With DD-PBE0 on HSE06 geometries, we obtain for La on Al's site next to Mg on Al's site in alpha-Al2O3 [R-3c] (charge 0, spin 1/2, about C1 symmetry, nucleus: La with 10 O at 2.14 to 3.01 Å, part of the defect, 4.1 Å from the atom with the most spin) (remark: the isotropic part lacks core polarization) an isotropic HFCC for lanthanum-139 of 75.1 MHz and a b(¹³⁹La) (A∥ = a<sub>iso</sub> + 2b) of 50.2 MHz.
With TASK on r2SCAN geometries, we obtain for ZnO (P63mc) with Tl on 6.25% of the Zn sites (2.6×10²¹ cm⁻³) (periodic array of neutral dopants, at the undoped r2SCAN lattice, no spin-orbit coupling) (remark: not checked against measurements; its carriers are neither clearly free nor bound) a valence-band shift ΔE<sub>v</sub> relative to the undoped crystal, aligned at the host cores of 0.026 eV, a Bloch spectral weight of the VB edge of 88 %, a projection of the VBM state onto Tl of 0.4 % and a valence band edge spin splitting (minority minus majority) of 0.026 eV.
Calculations on H interstitial at the In-core 90° Shockley partial dislocation in InP [F-43m, #216] (Burgers vector 1/6⟨112⟩, line along ⟨110⟩, glide plane (111), core structure: glide set, with the double-period reconstruction, one defect per 16.7 Å of line) with HSE06 on r2SCAN geometries (remark: the same calculation in r2SCAN missed its lab check in Si; includes the potential of a charged line, which depends on the cell) yield a segregation energy to the dislocation with E<sub>F</sub> at VBM + 0.82 eV, sign chosen so that positive means attraction of 1.19 eV and a segregation energy to the dislocation with E<sub>F</sub> at VBM + 1.35 eV, sign chosen so that positive means attraction of 1.15 eV.
Calculations on As on Ga's site near the interface of pseudomorphic In0.5Ga0.5As on InP(001) (2.3 Å into the In0.5Ga0.5As from interface 1, at a site bonded to 4 As) with DFT-r2SCAN (remark: one site in one model; the same calculation in HSE06 missed its lab check) yield an effective Hubbard correlation energy U of the defect at charge +1 of 0.31 eV and an effective Hubbard correlation energy U of the defect at charge 0 of 0.90 eV.
Calculations on SrF2 [Fm-3m] (fluorite-type structure, in tension along [111], other stresses relaxed) with DFT-r2SCAN yield a separation of the strontium–fluorine neighbours most extended by the load at 12.5% applied tensile strain of 2.797 Å, a separation of the strontium–fluorine neighbours most extended by the load at 15% applied tensile strain of 2.872 Å, a separation of the strontium–fluorine neighbours most extended by the load at 17.5% applied tensile strain of 2.950 Å and a separation of the strontium–fluorine neighbours most extended by the load at 20% applied tensile strain of 3.030 Å.
Calculations on the gas-phase ion-pair formation e⁻ + HfH(NMe2) → HfH⁻ + NMe2⁺ (rearranged) + e⁻ with PBE0-D3(BJ)//ωB97X-D3(BJ) (remark: not checked against measurements; the spin-orbit correction may lower a closed shell slightly too much) yield a thermochemical threshold E<sub>th</sub>(0 K) of 9.51 eV.
Calculations on an O vacancy with 2 added H near the interface of Al<sub>2</sub>O<sub>3</sub> on As-terminated GaAs(001) (a-Al<sub>2</sub>O<sub>3</sub>, 1.8 Å from interface 1 = upper As-terminated GaAs(001) surface in contact with Al<sub>2</sub>O<sub>3</sub>) with DFT-HSE06 (remark: one site in one model; the passivant doesn't stay bonded at the defect; its depth differs with its charge) yield a net magnetic moment (spin only) in charge state +1 of 1 μ_B and a Hirshfeld spin population of the most spin-polarized atom, Al, charge state +1 of 0.22 μ_B.
With BEEF-vdW on rev-vdW-DF2 geometries, we obtain for an ordered monolayer of the phosphonic acid C8H19O3P (R-PO(OH)2 → RPO3H* + H*, R = octyl, H* on a surface anion) on bare tetragonal SrTiO3(001), SrO-ended (remark: not checked against measurements; a small difference, which magnifies errors) a ΔE per added molecule (3.30 → 4.95 molecules/nm², ΔE < 0 favorable) of -1.9 eV.
With DD-PBE0 on HSE06 geometries, we obtain for Os on Hf's site in monoclinic HfO2 [P21/c] (charge -3, spin 1/2, about C1 symmetry, nucleus: Os with 4 O at 1.97 to 2.09 Å and 1 Hf at 2.62 Å, part of the defect and with the most spin) (remark: this charge is never the stable one) a spin density integrated over the atom's Voronoi cell of 0.887 electrons.
Calculations on aqueous Al-N scission with HF2⁻ as the etching species (AlCl2(H2O)-NHAl(OH)2(H2O) cluster for AlN) (extra explicit waters: 3, etchant: 1 M, path: new group binds to the metal first) with LC-ωPBE-D3(BJ)/SMD//B3LYP-D4 (remark: this method missed its lab check; the metal has fewer neighbors than in many solids, so may react far more easily than its film; the metal may hold too few waters; ωB97M-V's barriers on metals are below measured ones; forms with a further bridge, which can be much lower, were left out) yield a ΔG‡ at 25 °C (maximum rise in G from the reactants or any prior minimum) of 51.1 kJ/mol and a log10 of the per-bond transition state theory rate in s⁻¹ at 25 °C in 1 M etchant of 3.8.
Calculations on a Fe<sub>i</sub> center in IrO<sub>2</sub> [P4<sub>2</sub>/mnm, #136] with RPBE on r2SCAN geometries (remark: not checked against measurements) yield a solution energy of Fe relative to bulk Fe of 2.19 eV.
Calculations on P on Si's site in ZrSiO4 [I41/amd] (charge +1, D2d symmetry, local vibrational mode: the only one) with HSE06 at r2SCAN's lattice (remark: its lab check passed, but had no case like this; may lie within the host's longitudinal optical band) yield a mode frequency (harmonic) of 1139 cm^-1.